First-principles data

Within HSE06 on r2SCAN geometries, an O atom (bonded to 1 In, 1 Ga and 1 Zn; 2.82 Å from the defect) at an O vacancy (charge 0; the missing O was bonded to 1 In, 1 Ga and 1 Zn; nearest metals In at 1.3 Å, Ga at 1.7 Å, Zn at 3.2 Å, In at 3.4 Å and Zn at 3.5 Å) in a-InGaZnO (In:Ga:Zn = 1:2:1) (remark: such values missed their lab check; a learned potential made the glass; includes a lasting rearrangement of the glass) is found to have a C_Q (e²qQ/h) of ¹⁷O of 5.98 MHz.
diamond(100)-(2×1), with one H on each dimer atom, after adsorbing 1.0 O per nm² (surface unit cell of 1.01 nm²) was studied in HSE06//r2SCAN+rVV10 (remark: a rebuilt layer, which a real surface needn't reach; r2SCAN+rVV10 missed its lab check on level shifts), where its shift of the vacuum level from the unmodified surface, relative to the potential deep in the slab equals 0.27 eV.
Within G0W0@ωB97X-D3(BJ)//ωB97X-D3(BJ), gaseous Si(SH)2 (name: bis(sulfanyl)silicon) (remark: not checked against measurements) is found to have a binding energy of occupied level 8 counted down from the HOMO, degenerate levels counted once of 22.5 eV and a binding energy of occupied level 9 counted down from the HOMO, degenerate levels counted once of 23.5 eV.
Within r2SCAN+rVV10, the antipolar Pbca phase of HfO₂ with Y and Ta substituted on 6.25% and 6.25% of the cation sites, respectively (in-plane lattice fixed to the polar phase's (001) plane at -2% biaxial strain, most stable orientation of this phase, one Hf₂₈Y₂Ta₂O₆₄ special quasirandom structure) is found to have a mean atomic charge of Y from Bader analysis of 2.25 e, a mean atomic charge of Hf from Bader analysis of 2.73 e, a mean atomic charge of Ta from Bader analysis of 3.04 e and a mean atomic charge of O from Bader analysis of -1.36 e.
the reaction chd* → cyclo[CH2CHCHCHCHCH]* + H* on Rh(111) precovered with 1.9 (MeCp) per nm² (1.57 nm² cell, chd: 1,3-cyclohexadiene) was studied in RPBE//rev-vdW-DF2 (remark: any barrier to entering the layer is left out; the saddle is mainly another motion than the bond's breaking), where its apparent activation energy relative to the gas-phase reactant equals 0.34 eV.
gaseous GaH3(NMe3) (name: trihydrido(trimethylamine)gallium) was studied in binary-encounter-Bethe (BEB) theory on G0W0 levels//ωB97X-D3(BJ) (remark: not checked against measurements), where its electron energy E_max at peak ionization cross section equals 74 eV.
An isolated [100] wire in vacuum, 1.49 nm in diameter, of Al₃Hf (I4/mmm) (D0₂₂ phase, 40 atoms per 1D cell, Al₃₀Hf₁₀, 300 K, j ∥ wire axis) was studied in PBEsol + non-self-consistent spin-orbit coupling on rescaled r2SCAN geometries (remark: not checked against measurements; partly reconstructed from the ideal cut; functionals differ widely on its moments; run without spin, though it may be magnetic), where its ballistic conductance at E − EF = -0.2 eV equals 6.91 G₀, its ballistic conductance at E − EF = -0.1 eV equals 6.07 G₀, its ballistic conductance at E − EF = +0.1 eV equals 6.04 G₀ and its ballistic conductance at E − EF = +0.2 eV equals 6.57 G₀.
Within r2SCAN+rVV10, the reaction Cu* + en(g) → Cu(en)* (en = ethylenediamine) at a top Cu atom (originally bonded to 3 Cl) on CuCl (110) surface (surface unit cell of 1.60 nm²) (remark: not checked against measurements; the whole slab distorted, so it may not be the real surface) is found to have a ΔE of ligand uptake of -1.76 eV.
Within GGA-PBEsol, N diffusion along the coincidence interface of Cu(111) with N-terminated WC-type TaN(0001) (matched at 4:3 surface cells, rotated by 30°, TaN strained by -0.6% and -0.6%) (remark: the same calculation in r2SCAN missed its lab check; an idealized interface) is found to have an activation energy Q for diffusion parallel to [1̄01], incl. any defect formation of 1.10 eV, an activation energy Q for diffusion parallel to [12̄1], incl. any defect formation of 1.10 eV, an activation energy difference relative to bulk diffusion, along the easiest direction of 0.02 eV and a Qgb,min − Q_bulk + E_seg of -0.01 eV.
The As_B–V_B complex in cubic boron arsenide (F4̄3m) (minimum-energy configuration at every charge state) was studied in DD-r2SCAN (remark: not checked against measurements), where its relaxation volume of the defect with charge 0 equals 13.1 Å³, its minimum dE_f/dε over defect orientations for biaxial tensile strain in the (001) plane, charge state 0 equals -215 meV/%, its maximum dE_f/dε over defect orientations for biaxial tensile strain in the (001) plane, charge state 0 equals -118 meV/%, its strain derivative of the defect formation energy for uniaxial stress along [110] (tensile strain positive), charge state 0, minimum over defect orientations equals -129 meV/% and its strain derivative of the defect formation energy for uniaxial stress along [110] (tensile strain positive), charge state 0, maximum over defect orientations equals -20 meV/%.
Within r2SCAN+rVV10//rev-vdW-DF2, Ru(acac)2(CO)₂* → Ru(acac)(CO)₂* + acac* on Ru(101̄5)/Al (5.9 Al per nm²) (1.69 nm² cell, acac: acetylacetonate) (remark: the same calculation in rev-vdW-DF2 missed its lab check on clean surfaces' barriers; the barrier may be too high, as the path starts above the reactants' lowest state; an earlier saddle may be higher) is found to have a forward barrier Ea,fwd, referenced to the adsorbed reactant of 0.56 eV and an apparent activation energy relative to the gas-phase reactant of -4.52 eV.
A surface W atom (bonded to 10 W, and to 2 C and Mg of the adsorbate; 0.2 Å above the adsorbate-free surface's top heavy atom; one of 2 alike) beside intact adsorbed MgCp2 on bare W(110) surface (at a coverage of 0.88/nm²) was studied in r2SCAN ΔSCF on r2SCAN+rVV10 geometries (remark: its lab check passed, but had no case like this; partly dissociated, with a bond stretched by over 18%), where its W 4f7/2 binding energy (referenced to the Fermi level, calibrated to one measured line) equals 31.29 eV, its W 4f7/2 chemical shift referenced to the substrate's own W 4f7/2 line equals -0.10 eV, its W 4f7/2 CLS in the initial-state approximation, relative to the substrate peak equals 0.05 eV and its ΔBE_final(W 4f7/2) vs. substrate peak equals -0.15 eV.
Within LAK on r2SCAN geometries, an O atom (bonded to 3 Ga; 3.30 Å from the defect) at an O vacancy (charge +2; the missing O was bonded to 3 Ga; nearest metals Ga at 1.8 Å, Ga at 2.0 Å, Ga at 2.3 Å, Ga at 2.5 Å and Ga at 3.2 Å) in amorphous In-Ga mixed oxide with a molar In-to-Ga ratio of 1:5 (remark: such values missed their lab check; a learned potential made the glass; includes a lasting rearrangement of the glass) is found to have a C_Q (e²qQ/h) of ¹⁷O of 6.25 MHz.
Within r2SCAN+rVV10, the band of the antisymmetric Hf-O stretch of OH bonded to two Hf (3 modes per cell) at the reacting site after the step O-H* + HfCl4 → O-HfCl3* + HCl on hydroxylated m-HfO₂(001) with 7.6 bridging OH/nm² (1.1 nm² supercell) (remark: such values missed their lab check in r2SCAN+rVV10; the product may have lower forms; less sure, as it couples to atoms that were held) is found to have a minimum harmonic wavenumber among the band's modes of 525 cm-1, a highest harmonic frequency in the band of 556 cm-1, a harmonic vibrational frequency for an electric field normal to the surface of 545 cm-1 and a harmonic IR band position for light polarized parallel to the surface of 553 cm-1.
An O atom (bonded to 1 In and 3 Zn; 3.19 Å from the defect) at an O vacancy (charge +2; the missing O was bonded to 4 In; nearest metals In at 2.3 Å, In at 2.4 Å, In at 2.5 Å, In at 2.8 Å and Zn at 3.4 Å) in amorphous In-Zn mixed oxide with a molar In-to-Zn ratio of 2:1 was studied in r2SCAN meta-GGA (remark: not checked against measurements; a learned potential made the glass; without the cell's charged background, about 0.2 eV higher per unit of positive charge; with the core hole its sign may differ), where its initial-state O 1s core-level shift (CLS) from the mean O binding energy in the defect-free film equals 0.39 eV and its initial-state chemical shift of the O 1s XPS binding energy from the same atom's defect-free value equals 0.21 eV.
the first saddle point on the aqueous pathway for Si-Si bond cleavage in Si(SiH₃)₃-SiH₃ (Si cluster model) by NH₂O⁻ (3 further explicit waters, etchant at 1 mol/L, associative path; at this point: Si-O forms) was studied in B3LYP-D4/C-PCM, where its silicon–silicon separation along the bond to the leaving group equals 2.338 Å, its magnitude of the imaginary frequency ν‡ equals 86 cm-1, its forming Si–O bond distance equals 2.322 Å and its ∠(incoming group···central atom–leaving group) equals 88 deg.
Within RPBE//rev-vdW-DF2, surface reaction SiH₃CH₃* → CH₃* + SiH₃* over Si-terminated tetragonal MoSi₂(112) pre-covered by 16.9 F atoms per square nanometre (1.24 nm² surface supercell) (remark: not checked against measurements; the surface itself rearranges; the layer rearranges into a higher form than its reference, and a lower one may exist; the layer has a lower arrangement that the search missed; may include a further rebuilding of the surface) is found to have a reaction energy for separately adsorbed reactants and products of 2.01 eV.
Within RPBE ΔSCF on r2SCAN+rVV10 geometries, an F atom (bonded to Ta, and to Mo of the surface; one of 3 alike) of intact adsorbed TaF5 on bare Mo(110) surface (at a coverage of 0.89/nm²) (remark: not checked against measurements; partly dissociated, with a bond stretched by over 18%) is found to have a ΔEB(F 1s) + Φ(adsorbate-free surface), relative to the average over 5 F bonded to Ta in gaseous TaF₅ of -3.54 eV.
The reaction O-SiHCl2* + N2O → O-SiCl2(OH)* + N2 (oxidant's insertion; following O-H* + SiHCl3 → O-SiHCl2* + HCl; the grafted Si is bonded to one O of the surface) on α-cristobalite SiO2(101) with 4.9 single silanols per nm² (1.63 nm² cell) was studied in transition-state theory on rev-vdW-DF2//r2SCAN+rVV10 (remark: not checked against measurements), where its log10 of the rate constant (s⁻¹) for reaction from the adsorbed state at 300 °C equals -3.7 and its log10 of the rate constant (s⁻¹) for reaction from the adsorbed state at 400 °C equals -1.3.
Within LC-ωPBE-D3(BJ)/SMD//B3LYP-D4, the aqueous reaction Si(NHSiH₃)₃-NH₂ + NH₂O⁻ (Si–N scission, SiN_x cluster model) (plus 3 explicit H2O, etchant conc. 1 M, proceeding associatively) (remark: this method missed its lab check) is found to have a G(reactant complex) − G(separated reactants) at 25 °C of 10.5 kJ/mol, a relative Gibbs energy of TS1 (Si-O bond forming and H transfer, 25 °C, separated reactants taken as zero) of 61.4 kJ/mol, a ΔG of the first intermediate (adduct) vs. separated reactants at 25 °C of 33.5 kJ/mol, a Gibbs free energy change from the isolated reactants to the second transition state (hydrogen transfer) at 25 °C of 41.2 kJ/mol and a Gibbs energy ΔG of the 2nd intermediate (addition complex) relative to the infinitely separated reactants at 25 °C of 9.3 kJ/mol.
a shorted capacitor of polar (Pca21) Hf0.5Zr0.5O2 (001) between Mo(110) electrodes (8 cation planes thick, ordered alloy, bcc Mo strained to fit the film, abrupt single-domain model, polarization counted from cubic fluorite, with Hf in place of all the outermost cations at its top interface, polarized away from the top interface) was studied in r2SCAN+rVV10 (remark: not checked against measurements), where its n-type Schottky barrier shift at the top interface with respect to the stoichiometric case equals -0.03 eV.
Within TASK, an N dangling bond (backed by three Ga) with Se in place of the N near the interface of Si3N4 on the polar faces of GaN (1.0 Å into the GaN from interface 2, the N face, (000-1), of GaN against Si3N4) (remark: one site in one model; shallow levels aren't counted) is found to have a thermodynamically stable charge state for EF at the GaN valence band maximum of 2 e and a stable charge state at the CBM of GaN of 0.00 e.
Within r2SCAN molecular dynamics, the recoil ejection of HF from the surface of β-Si3N4(0001) with 6.0 NH2 and 6.0 NH per nm², then modified (added HF: 1.3 per nm²) (kick along the outward normal to the group HF as a whole, which has no covalent bonds to the surface and whose F lies 0.94 Å below the highest atom, 1.50 nm² cell at 0 K, one trajectory after a recoil of 1.511 eV) (remark: may be off, as the trajectory didn't conserve energy well) is found to have a backward pull on the HF unit 139.16 fs into the trajectory of 0.09 eV/Å and a backward pull on the HF unit 165.68 fs into the trajectory of 0.07 eV/Å.
Within HSE06 on r2SCAN geometries, an In atom (bonded to 7 O; 3.20 Å from the defect) at an O vacancy holding two H (charge 0; as two H on metals; the missing O was bonded to 2 Ga; nearest metals Ga at 1.7 Å, Ga at 1.9 Å, Ga at 2.6 Å, In at 3.4 Å and In at 3.5 Å) in amorphous In-Ga oxide (In:Ga = 1:2) (remark: such values missed their lab check, which had only other elements; a learned potential made the glass; includes a lasting rearrangement of the glass) is found to have an indium-115 quadrupolar coupling C_Q of -77 MHz.